Calculated properties

[DFT (PBE)] PbI2, 2D sheet, in-plane strain: +1%, biaxial (remark: without LO-TO splitting): top zone-centre optical mode = 112 cm⁻¹